DFT results

With r²SCAN+D3(BJ), we obtain for AgCuBi2O2S2 (P-4m2) an energy of formation of -0.77 eV per atom.